r2SCAN gives Ni$_{3}$Co$_{5}$ (space group No. 119) a number of 3d electrons per cobalt atom in filled states of 7.7, an occupied Co 3d band center relative to the Fermi level of -2.96 eV, a number of 3d electrons per nickel atom in filled states of 8.8 and an occupied Ni 3d band center relative to the Fermi level of -2.33 eV. r2SCAN gives Sn$_{3}$FeTi$_{5}$ (space group No. 57) a number of 5p electrons per tin atom in filled states of 3.2 and an occupied Sn 5p band center relative to the Fermi level of -2.95 eV. r2SCAN gives AlFe$_{2}$VB$_{4}$ (space group No. 47) a number of 2p electrons per boron atom in filled states of 2.6 and an occupied B 2p band center relative to the Fermi level of -6.11 eV. r2SCAN predicts that Zr2Ni3Ga5 (space group Cmc21) has a number of 4d electrons per zirconium atom in filled states of 3.1, an occupied Zr 4d band center relative to the Fermi level of -2.44 eV, a number of 3d electrons per nickel atom in filled states of 8.8, an occupied Ni 3d band center relative to the Fermi level of -2.19 eV, a number of 4s electrons per gallium atom in filled states of 1.1 and an occupied Ga 4s band center relative to the Fermi level of -6.91 eV. r2SCAN predicts that Ca2Pt3AuGe4 (space group P-4m2) has a number of 4p electrons per germanium atom in filled states of 3.1 and an occupied Ge 4p band center relative to the Fermi level of -3.80 eV. r2SCAN predicts that ordered Zr$_{0.5}$Ti$_{1.5}$Rh$_{3}$ (space group No. 11) has a number of 4d electrons per zirconium atom in filled states of 2.9, an occupied Zr 4d band center relative to the Fermi level of -2.84 eV, a number of 3d electrons per titanium atom in filled states of 2.7, an occupied Ti 3d band center relative to the Fermi level of -2.85 eV, a number of 4d electrons per rhodium atom in filled states of 8.3 and an occupied Rh 4d band center relative to the Fermi level of -3.08 eV. r2SCAN predicts that AuRhHf$_{2}$ (space group No. 12) has a number of 5d electrons per hafnium atom in filled states of 3.0, an occupied Hf 5d band center relative to the Fermi level of -2.63 eV, a number of 4d electrons per rhodium atom in filled states of 8.3, an occupied Rh 4d band center relative to the Fermi level of -3.28 eV, a number of 5d electrons per gold atom in filled states of 9.5 and an occupied Au 5d band center relative to the Fermi level of -5.62 eV. r2SCAN predicts that RhP$_{3}$O$_{9}$ (space group No. 9) has a number of 4d electrons per rhodium atom in filled states of 7.2, an occupied Rh 4d band centre relative to the VBM of -2.02 eV, a number of 3p electrons per phosphorus atom in filled states of 1.0, an occupied P 3p band centre relative to the VBM of -7.06 eV, a number of 2p electrons per oxygen atom in filled states of 4.8 and an occupied O 2p band centre relative to the VBM of -4.63 eV. r2SCAN predicts that InAuHf$_{4}$C$_{2}$ (space group No. 187) has a number of 5d electrons per hafnium atom in filled states of 2.9, an occupied Hf 5d band center relative to the Fermi level of -2.89 eV, a number of 5d electrons per gold atom in filled states of 9.5, an occupied Au 5d band center relative to the Fermi level of -4.86 eV, a number of 5s electrons per indium atom in filled states of 1.1 and an occupied In 5s band center relative to the Fermi level of -5.48 eV. r2SCAN gives Na4CdZnSi4O12 (space group C2) a number of 2p electrons per oxygen atom in filled states of 5.2 and an occupied O 2p band centre relative to the VBM of -2.37 eV. r2SCAN gives In$_{4}$Pd$_{2}$NiSr (space group No. 166) a number of 3d electrons per nickel atom in filled states of 9.0, an occupied Ni 3d band center relative to the Fermi level of -1.58 eV, a number of 4d electrons per palladium atom in filled states of 9.4, an occupied Pd 4d band center relative to the Fermi level of -3.27 eV, a number of 5s electrons per indium atom in filled states of 1.2 and an occupied In 5s band center relative to the Fermi level of -5.78 eV. r2SCAN gives CsGa$_{3}$Se$_{2}$O$_{6}$F$_{6}$ (space group No. 186) a number of 5p electrons per cesium atom in filled states of 6.0, an occupied Cs 5p band centre relative to the VBM of -5.37 eV, a number of 4s electrons per gallium atom in filled states of 0.5, an occupied Ga 4s band centre relative to the VBM of -6.44 eV, a number of 4p electrons per gallium atom in filled states of 0.7 and an occupied Ga 4p band centre relative to the VBM of -4.48 eV. r2SCAN gives Au$_{2}$NiMg (space group No. 123) a number of 3d electrons per nickel atom in filled states of 9.0, an occupied Ni 3d band center relative to the Fermi level of -1.09 eV, a number of 5d electrons per gold atom in filled states of 9.8 and an occupied Au 5d band center relative to the Fermi level of -5.03 eV. r²SCAN+rVV10 predicts that KBaCuBr4 (space group P21/m) has a number of 4p electrons per bromine atom in filled states of 5.7 and an occupied Br 4p band centre relative to the VBM of -3.18 eV. r2SCAN gives Au$_{6}$Pd$_{6}$Ca (space group No. 71) a number of 4d electrons per palladium atom in filled states of 9.4, an occupied Pd 4d band center relative to the Fermi level of -2.43 eV, a number of 5d electrons per gold atom in filled states of 9.8 and an occupied Au 5d band center relative to the Fermi level of -3.91 eV. r2SCAN predicts that Sb6O7(SO4)2 (space group Ccc2) has a number of 3p electrons per sulfur atom in filled states of 1.2 and an occupied S 3p band centre relative to the VBM of -6.37 eV. r2SCAN predicts that CoYSi$_{2}$ (space group No. 63) has a number of 4d electrons per yttrium atom in filled states of 2.2, an occupied Y 4d band center relative to the Fermi level of -2.86 eV, a number of 3d electrons per cobalt atom in filled states of 8.1, an occupied Co 3d band center relative to the Fermi level of -1.75 eV, a number of 3p electrons per silicon atom in filled states of 2.9 and an occupied Si 3p band center relative to the Fermi level of -3.61 eV. r2SCAN predicts that Co$_{2}$FeHf$_{8}$ (space group No. 12) has a number of 5d electrons per hafnium atom in filled states of 3.1, an occupied Hf 5d band center relative to the Fermi level of -2.00 eV, a number of 3d electrons per iron atom in filled states of 6.9, an occupied Fe 3d band center relative to the Fermi level of -1.76 eV, a number of 3d electrons per cobalt atom in filled states of 7.9 and an occupied Co 3d band center relative to the Fermi level of -1.93 eV. r²SCAN+U gives Mn$_{2}$BaTl$_{3}$F$_{9}$ (space group No. 164) a number of 6s electrons per thallium atom in filled states of 1.9, an occupied Tl 6s band centre relative to the VBM of -3.68 eV, a number of 6p electrons per thallium atom in filled states of 0.5, an occupied Tl 6p band centre relative to the VBM of -4.13 eV, a number of 5p electrons per barium atom in filled states of 5.9 and an occupied Ba 5p band centre relative to the VBM of -11.06 eV. r2SCAN predicts that NpNiSrS$_{3}$ (space group No. 63) has a number of 3d electrons per nickel atom in filled states of 8.9, an occupied Ni 3d band centre relative to the VBM of -1.38 eV, a number of 6d electrons per neptunium atom in filled states of 2.4, a number of 5f electrons per neptunium atom in filled states of 4.1, an occupied Np 5f band centre relative to the VBM of -1.15 eV and a number of 3p electrons per sulfur atom in filled states of 4.7. r²SCAN+U predicts that Mg6FeVO8 (space group Cmmm) has a number of 3d electrons per iron atom in filled states of 6.2, an occupied Fe 3d band centre relative to the VBM of -4.65 eV, a number of 3d electrons per vanadium atom in filled states of 3.6, an occupied V 3d band centre relative to the VBM of -1.30 eV, a number of 2p electrons per oxygen atom in filled states of 5.4 and an occupied O 2p band centre relative to the VBM of -5.41 eV. r2SCAN predicts that In$_{2}$RhY (space group No. 63) has a number of 4d electrons per yttrium atom in filled states of 1.9, an occupied Y 4d band center relative to the Fermi level of -2.43 eV, a number of 4d electrons per rhodium atom in filled states of 8.5, an occupied Rh 4d band center relative to the Fermi level of -2.30 eV, a number of 5s electrons per indium atom in filled states of 1.0 and an occupied In 5s band center relative to the Fermi level of -6.15 eV. r2SCAN gives In$_{2}$Pd$_{3}$Mn (space group No. 65) a number of 3d electrons per manganese atom in filled states of 5.4, an occupied Mn 3d band center relative to the Fermi level of -3.45 eV, a number of 4d electrons per palladium atom in filled states of 9.4, an occupied Pd 4d band center relative to the Fermi level of -3.31 eV, a number of 5s electrons per indium atom in filled states of 1.0 and an occupied In 5s band center relative to the Fermi level of -6.65 eV. r2SCAN predicts that Ca$_{2}$LiGe$_{3}$ (space group No. 58) has a number of 4s electrons per germanium atom in filled states of 1.5, an occupied Ge 4s band center relative to the Fermi level of -8.41 eV, a number of 4p electrons per germanium atom in filled states of 3.5 and an occupied Ge 4p band center relative to the Fermi level of -2.39 eV. r2SCAN gives Pt$_{4}$KGe$_{4}$ (space group No. 97) a number of 4p electrons per germanium atom in filled states of 2.7 and an occupied Ge 4p band center relative to the Fermi level of -4.33 eV. r²SCAN+rVV10 gives Ag2AlGeSe4 (space group I-4) a number of 4p electrons per selenium atom in filled states of 4.6 and an occupied Se 4p band center relative to the Fermi level of -3.86 eV. r²SCAN+rVV10 predicts that C12H13N3O4S (space group P-1) has a number of 2p electrons per nitrogen atom in filled states of 2.8, an occupied N 2p band centre relative to the VBM of -6.54 eV, a number of 3p electrons per sulfur atom in filled states of 4.4 and an occupied S 3p band centre relative to the VBM of -1.22 eV. r²SCAN+rVV10 gives CdFr$_{2}$Te$_{2}$ (space group No. 72) a number of 4d electrons per cadmium atom in filled states of 10, an occupied Cd 4d band centre relative to the VBM of -7.97 eV, a number of 5s electrons per tellurium atom in filled states of 1.9, an occupied Te 5s band centre relative to the VBM of -9.79 eV, a number of 5p electrons per tellurium atom in filled states of 5.2 and an occupied Te 5p band centre relative to the VBM of -0.96 eV. r2SCAN predicts that GaNb$_{4}$C$_{2}$S (space group No. 187) has a number of 4d electrons per niobium atom in filled states of 4.1, an occupied Nb 4d band center relative to the Fermi level of -3.72 eV, a number of 4s electrons per gallium atom in filled states of 1.1, an occupied Ga 4s band center relative to the Fermi level of -6.48 eV, a number of 4p electrons per gallium atom in filled states of 2.1 and an occupied Ga 4p band center relative to the Fermi level of -2.86 eV. r2SCAN gives Pt$_{14}$FeMn (space group No. 38) a number of 3d electrons per manganese atom in filled states of 5.5, an occupied Mn 3d band center relative to the Fermi level of -3.05 eV, a number of 3d electrons per iron atom in filled states of 6.4, an occupied Fe 3d band center relative to the Fermi level of -4.12 eV, a number of 5d electrons per platinum atom in filled states of 9.0 and an occupied Pt 5d band center relative to the Fermi level of -3.43 eV. r2SCAN gives MgZrCoPt (space group F-43m) a number of 4d electrons per zirconium atom in filled states of 3.3, an occupied Zr 4d band center relative to the Fermi level of -2.61 eV, a number of 3d electrons per cobalt atom in filled states of 7.9, an occupied Co 3d band center relative to the Fermi level of -2.02 eV, a number of 5d electrons per platinum atom in filled states of 9.0 and an occupied Pt 5d band center relative to the Fermi level of -3.98 eV. r2SCAN gives Sn$_{4}$Rh (space group No. 152) a number of 4d electrons per rhodium atom in filled states of 8.4, an occupied Rh 4d band center relative to the Fermi level of -2.83 eV, a number of 5s electrons per tin atom in filled states of 1.5, an occupied Sn 5s band center relative to the Fermi level of -7.09 eV, a number of 5p electrons per tin atom in filled states of 2.4 and an occupied Sn 5p band center relative to the Fermi level of -3.46 eV.